Computed values

We ran r²SCAN+rVV10 on a surface Co atom (bonded to 9 Co, and to N of the adsorbate; 0.2 Å above the adsorbate-free surface's top heavy atom) beside reacted N2O (split into N2 (on Co) and O (on Co)) on bare Co(0001) (coverage 1.19 per nm²) (remark: other products may be lower) and found that its Co-Co bond length (min) is 2.43 Å, its longest Co–Co bond is 2.55 Å and its cobalt–nitrogen bond distance to the adsorbate is 1.86 Å.